With optB88-vdW, we obtain for TaCu in C2/m an average volume per atom of 15.3 Å³/atom.
Calculations on KCNSe in Pbcm, #57 with vdW-DF yield an average volume per atom of 24.6 Å³/atom.
Calculations on Sr2SnZrO6 in P4/mmm with DFT (PBE) yield an average volume per atom of 14.2 Å³/atom.
Calculations on Co₄NbTa in P-6m2, #187 (-0.8% isotropic strain within the (0001) plane) with PET-OMat-S (machine-learned potential) yield an average volume per atom of 12.5 Å³/atom.